Computed values

Li/Si co-substituted wurtzite GaN with cation-site fractions of 2.08% Li and 4.17% Si, σ = 0, single SQS configuration, Ga₄₅Si₂LiN₄₈ / r2SCAN+rVV10 / d_mean(Li), bond length: 2.014 Å